Calculated properties

Compound  Space group  System  Functional  Remark  Ionization energy [eV]
α-sodium ferrite(11$\bar{2}$0) surface  R$\bar{3}$m, rhombohedral  4.6 Å thick  r2SCAN  not the ground state  3.61